Simulation summary

Q: What does r2SCAN+U give for BiCuNiO4 [Imma]?
A: The E_f is -0.96 eV per atom.

Q: What does r2SCAN give for La2MgAl [Fm-3m]?
A: The La 5d contribution to N(E_F) in states per eV per La atom is 1.06, the La 4f contribution to N(E_F) in states per eV per La atom is 0.095 and the Al 3p contribution to N(E_F) in states per eV per Al atom is 0.25.

Task: estimate the r2SCAN result for La3Zn9Al2 [Immm].
Answer: La 5d contribution to N(E_F) in states per eV per La atom 1.14, La 4f contribution to N(E_F) in states per eV per La atom 0.13, Zn 3d contribution to N(E_F) in states per eV per Zn atom 0.012 and Al 3p contribution to N(E_F) in states per eV per Al atom 0.38

Q: What does r2SCAN give for Ba4Cu3O6Se [Im-3m]?
A: The K/G is 1.95, the longitudinal wave velocity is 5.11 km s⁻¹, the S-wave velocity V_S is 2.82 km s⁻¹, the mean acoustic wave velocity is 3.15 km s⁻¹, the Debye characteristic temperature is 362 K and the κ_min is 0.90 W/m-K.

Q: What does r2SCAN give for Ca14Si19 [R-3c]?
A: The 3p orbital population per Si atom (occupied states) is 3.5 and the E_F-referenced center of mass of the occupied Si 3p partial DOS is -3.06 eV.

Task: estimate the r2SCAN+rVV10 result for BaCaMgP2 [Cmc21].
Answer: K/G 1.51, longitudinal wave velocity 5.27 km s⁻¹, S-wave velocity V_S 3.12 km s⁻¹, mean acoustic wave velocity 3.46 km s⁻¹, Debye characteristic temperature 347 K and κ_min 0.73 W/m-K

Q: What does r2SCAN give for La2Pt4Zn3Ge [P-4m2]?
A: The DOS at the Fermi level is 0.48 per eV per atom.

Q: What does r2SCAN+rVV10 shifted to the HSE06 gap give for Na2LaYTe4 [P2/m]?
A: The theoretical energy difference ΔE (absorption onset minus band gap) is 0.79 eV, the direct-transition absorption onset at α = 10 × 10⁴ cm⁻¹ is 2.85 eV, the direct absorption coefficient at 589 nm is 0.016 per μm and the theoretical maximum power conversion efficiency of a 0.5 μm thick solar cell from direct absorption is 6.5 %.

Q: What does r2SCAN shifted to the HSE06 gap give for NaMg2RhH8 [P-3m1]?
A: The direct-transition absorption onset at α = 1 × 10⁴ cm⁻¹ is 3.73 eV, the theoretical energy difference ΔE (absorption onset minus band gap) is 0.97 eV, the direct-transition absorption onset at α = 10 × 10⁴ cm⁻¹ is 4.86 eV, the direct absorption coefficient at 589 nm is 0.00 per μm and the theoretical maximum power conversion efficiency of a 0.5 μm thick solar cell from direct absorption is 0.3 %.

Task: estimate the r2SCAN+rVV10 result for Ba2AgAu3Sb4 [P-4m2].
Answer: E_f -0.65 eV per atom

Q: What does r2SCAN+rVV10 give for K2NaScBr6 [P21/c]?
A: The average Bader charge of K is 0.86 e, the average Bader charge of Na is 0.87 e, the average Bader charge of Sc is 1.94 e and the average Bader charge of Br is -0.75 e.

Q: What does r2SCAN give for Ti2CoZn2 [I4/mmm]?
A: The plasma frequency is 3.13 eV, the root mean square (RMS) electron velocity on the Fermi surface is 2.97 ×10⁵ m/s, the product of resistivity and mean free path is 17.6 ×10⁻¹⁶ Ω m², the minimum plasma energy ħω_p is 1.98 eV, the highest plasma frequency ω_p in any direction is 3.56 eV and the ρλ product along the best axis is 14.3 ×10⁻¹⁶ Ω m².

Q: What does r2SCAN give for Sc2NiIr3Si4 [P-4m2]?
A: The average Bader volume of Sc is 11.0 Å³, the average Bader volume of Ni is 13.0 Å³, the average Bader volume of Ir is 25.4 Å³ and the average Bader volume of Si is 10.5 Å³.

Q: What does r2SCAN give for Ni2Pd4Pt3 [C2/m]?
A: The average Bader volume of Ni is 10.4 Å³, the average Bader volume of Pd is 14.5 Å³ and the average Bader volume of Pt is 16.8 Å³.

Task: estimate the r2SCAN result for anti-ThCr2Si2-type La2BiO2.
Answer: L* value 45, a* 27, CIELAB b* (+ yellow, − blue) -11 and C*_ab 29

Q: What does r2SCAN shifted to the HSE06 gap give for AgZn2GaSe4 [I-42m]?
A: The zero-frequency electronic refractive index is 2.57, the optical permittivity ε_opt is 6.60, the refractive index at 589 nm is 2.86, the long-wavelength birefringence is 0.012, the refractive-index anisotropy at 589 nm is 0.025 and the direct-transition absorption onset at α = 1 × 10⁴ cm⁻¹ is 1.90 eV.

Q: What does r2SCAN give for CePt2In2 [P21/m]?
A: The 5d orbital population per Ce atom (occupied states) is 2.2, the E_F-referenced center of mass of the occupied Ce 5d partial DOS is -2.96 eV, the 4f orbital population per Ce atom (occupied states) is 1.2, the E_F-referenced center of mass of the occupied Ce 4f partial DOS is -0.34 eV, the 5d orbital population per Pt atom (occupied states) is 9.0 and the E_F-referenced center of mass of the occupied Pt 5d partial DOS is -3.31 eV.

Task: estimate the r2SCAN result for Nb3Ru4Al [P4/mmm].
Answer: volume-normalised absorption cross-section of a small spherical particle in water over 400–700 nm 7.5 μm²/μm³ and volume-normalised absorption cross-section of a small spherical particle in water over 700–1350 nm 4.1 μm²/μm³

Q: What does r2SCAN give for Co8Pt3 [C2/m]?
A: The elastic stiffness constant C11 is 329 GPa, the elastic stiffness constant C12 is 193 GPa, the elastic stiffness constant C13 is 143 GPa, the elastic stiffness constant C22 is 264 GPa, the elastic stiffness constant C23 is 183 GPa and the elastic stiffness constant C33 is 335 GPa.

Q: What does r2SCAN+U+rVV10 give for Mn5VO12 [C2/m]?
A: The E_f is -1.85 eV per atom.

Task: estimate the r2SCAN+rVV10 result for C5H4BF3N2O3 [Pca2_1].
Answer: average Bader charge of C 0.29 e, average Bader charge of H 0.19 e, average Bader charge of B 2.50 e, average Bader charge of O -0.59 e, average Bader charge of N -0.18 e and average Bader charge of F -0.86 e

Task: estimate the r2SCAN+rVV10 result for NaPbNpBr6 [P-31c].
Answer: μ_0M_s 0.15 T

Q: What does r2SCAN give for LaSc2Pt4Al [R-3m]?
A: The E_f is -1.23 eV per atom.

Task: estimate the r2SCAN+U result for CoSc2IrO8 [Cmmm].
Answer: d_NN(Co–O) 1.82 angstrom, d_NN(Ir–O) 1.88 angstrom and d_NN(Sc–O) 2.06 angstrom